Calculated properties

rhombohedral In2PSb (space group R3m, No. 160), +1.6% (11-20) biaxial strain, out-of-plane dimension fixed by PET-OMAD-S (machine-learned potential) -> E_strained − E_unstrained 5.428 meV/atom, mean biaxial stress (tension positive) 1.750 GPa